amorphous HfO2 surface with an OH density of 6.7 nm⁻², methoxo(methyl)bis(methylcyclopentadienyl)hafnium adsorbed on a full inhibitor layer of butanethiol (bound by BuSH + OH* → C4H9S* + H2O; 3.3 per nm²), 1.19 nm² of surface per supercell | transition-state theory on optB88-vdW//r2SCAN+rVV10 (remark: not checked against measurements; one patch of a glass that a learned potential made; with estimated vibrations) | Arrhenius activation energy of molecular desorption (250 °C): 1.21 eV | log10 of the rate constant of molecular desorption in s⁻¹ (150 °C): 4.3 | log10 of the rate constant of molecular desorption in s⁻¹ (250 °C): 7.1 | log10 of the rate constant of molecular desorption in s⁻¹ (350 °C): 9.0
amorphous TiO2 surface with an OH density of 4.1 nm⁻², reaction Mo(MeCp)(CO)2(NO) → Mo(CO)2(NO)* + MeCp* (Mo(MeCp)(CO)2(NO) = dicarbonyl(methylcyclopentadienyl)(nitrosyl)molybdenum), A = 1.46 nm², P = 10 Pa | transition-state theory on rev-vdW-DF2//r2SCAN+rVV10 (remark: this method missed its lab check on sticking probabilities; a lower path may exist; one patch of a glass that a learned potential made; the product can fall back, so it assumes a further step that takes 1 s; the saddle may be that of another motion; with estimated vibrations) | log10 of the net rate per site in s⁻¹, ignoring competing reactions (150 °C): -13.8 | log10 of the net rate per site in s⁻¹, ignoring competing reactions (250 °C): -13.9 | log10 of the net rate per site in s⁻¹, ignoring competing reactions (350 °C): -14.0 | log10 of the net rate per site in s⁻¹, ignoring competing reactions (450 °C): -14.0
two-atom system of uncharged F and Fe in free space, head-on approach along the lowest potential curve found, at the stated c.m. energy | scalar-relativistic LDA (remark: not checked against measurements) | distance of closest approach (at 1000 eV): 0.3908 Å | distance of closest approach (at 3000 eV): 0.2451 Å
gaseous GaH2(PH3), name: dihydrido(phosphine)gallium | PBE0-D3(BJ)//ωB97X-D3(BJ) (remark: not checked against measurements) | vertical ionization energy: 6.76 eV | adiabatic ionization energy: 5.96 eV | vertical electron affinity: 0.45 eV | adiabatic electron affinity: 0.94 eV | anion vertical detachment energy: 1.30 eV